Simulation summary

Within DFT (r2SCAN), diffusion of interstitial ruthenium in V2N (divanadium nitride) (P-31m) (remark: not checked against measurements) is found to have a migration barrier within the (001) plane of 2.03 eV, a migration energy for three-dimensional diffusion of 2.66 eV and a dissolution energy of Ru at the rate-limiting saddle point (reference: bulk ruthenium) of 6.86 eV.

V_ZrV_Al in ZrAl (Cmcm) was studied in DFT (PBEsol) (remark: the same calculation in r2SCAN missed its lab check on diffusion in compounds; a lower path may exist), where its Em (∥ a) equals 0.94 eV, its Ea for diffusion ∥ a, including the formation energy, stoichiometric material at 300 °C equals 5.30 eV, its migration barrier along b equals 2.08 eV, its Qb (formation plus migration), stoichiometric composition at 300 °C equals 6.44 eV, its migration barrier along c equals 1.00 eV and its activation energy for diffusion along c (formation + migration), stoichiometric crystal at 300 °C equals 5.36 eV.

Within RPBE, the ruthenium–vacancy pair moving on the titanium sublattice in C54 titanium disilicide (Fddd) (path: the lowest for long-range travel along one line) (remark: not checked against measurements) is found to have a migration barrier of 3.97 eV.

Within DFT (r2SCAN), a single Si vacancy on ZrSi2(001) (C49 phase, Si/Zr termination) (ideal bulk termination) (remark: this method missed its lab check on pure metals' adatoms; a lower path may exist; this ideal face wouldn't be stable in equilibrium) is found to have a migration energy barrier transverse to [100] of 2.52 eV and a diffusion activation energy normal to [100], including the defect formation energy, for the stoichiometric crystal at 300 °C of 3.41 eV.

Within DFT (r2SCAN), diffusion of interstitial phosphorus in zinc-blende gallium(III) arsenide (path: the lowest for long-range travel, charge -1) is found to have a migration barrier of 0.87 eV.

Ni self-interstitial diffusion along the Σ5(310)[001] symmetric tilt grain boundary of CsCl-type NiAl was studied in DFT (PBEsol) (remark: not checked against measurements), where its Em along [001] equals 1.16 eV.

Within DFT (r2SCAN), diffusion of interstitial hydrogen in zinc-blende gallium(III) phosphide (F-43m) (path: the lowest for long-range travel, charge -1) (remark: not checked against measurements) is found to have a migration barrier of 0.94 eV, an activation volume for migration (positive when the barrier increases with pressure) of -0.4 Å^3, a dE_m/dε for in-plane biaxial strain, (001) plane (ε > 0 in tension) of 3 meV/%, a min. dE_m/dε over orientations (uniaxial stress ∥ [110], tensile ε > 0) of -27 meV/% and a (∂Em/∂ε)_max over orientations, uniaxial stress along [110], tension positive of 29 meV/%.

Diffusion of interstitial boron in wurtzite gallium(III) nitride (path: the lowest for long-range travel within one plane, charge +3) was studied in hybrid DFT (HSE06) (remark: not checked against measurements), where its migration barrier equals 1.34 eV.

Diffusion of interstitial helium in ordered Hf0.5Zr0.5O2 (Pc) (an ordered alloy, path: the lowest for long-range travel within one plane, charge 0) was studied in DFT (r2SCAN) (remark: not checked against measurements), where its migration barrier equals 1.40 eV.

Diffusion of interstitial cobalt in Ta2C (tantalum hemicarbide) (P-3m1) was studied in HSE06 on r2SCAN geometries (remark: not checked against measurements; a hybrid on so coarse a k-mesh is unreliable in a metal), where its migration barrier within the (001) plane equals 2.91 eV.

Within RPBE, the platinum–vacancy pair moving on the aluminum sublattice in fcc aluminum (path: the lowest for long-range travel) is found to have a migration barrier of 0.90 eV.

A silicon monovacancy (V_Si) in CaSi (calcium monosilicide) (Cmcm) was studied in DFT (r2SCAN) (remark: this method missed its lab check on diffusion in compounds; uses lower magnetic states in which it wasn't relaxed), where its migration barrier along c equals 0.68 eV and its activation energy for diffusion along c (formation + migration), stoichiometric crystal at 300 °C equals 2.09 eV.